First-principles data

compound & symmetry & method & remark & total magnetic moment per atom [Bohr magnetons per atom] \\
\hline
ordered Mg$_{0.25}$Hg$_{0.25}$Zn$_{0.5}$Se & I-4 & r²SCAN & - & 0.00 \\
AuK$_2$Sb & Cmcm & r²SCAN & - & 0.00 \\
FePt$_5$ & Cmmm & r²SCAN & - & 0.87 \\
ErFe₆Ge₆ & P6/mmm & r²SCAN & 4f moments left out & 0.00 \\
CoGe$_4$Mn & I4/m & r²SCAN & - & 0.15 \\
NiV2O6 & P-1 & r²SCAN & - & 0.00 \\
AgInS$_4$Zn$_2$ & Pmn2$_1$ & r²SCAN & - & 0.00 \\
ZnSn(BO3)2 & R-3 & HSE06 & - & 0.00 \\
CaCd3Se4 & I-42m & r2SCAN+rVV10 & - & 0.00 \\
AgPd$_2$Se$_3$ & P-3m1 & r²SCAN & - & 0.00 \\
Al$_{10}$CaMn$_2$ & Fmmm & r²SCAN & - & 0.36 \\
SSb$_2$Sn$_2$Te$_4$ & P-3m1 & r2SCANh & - & 0.00 \\
Y6UO12 & R-3 & r²SCAN & - & 0.00 \\
LiMg$_6$ & P6$_3$/m & r²SCAN & - & 0.00 \\
MoO$_6$Sr$_2$Zn & I4/m & r2SCAN+rVV10 & - & 0.00 \\
CaHg2Se3 & Imm2 & r2SCAN+rVV10 & - & 0.00 \\